Calculated properties

thortveitite (Sc2Si2O7) in C2/m, Bi substituting for Si, 1 in 8 | DFT (LDA) (remark: doubtful: it includes the strain energy of another functional's geometry) | energy of substitution 8.70 eV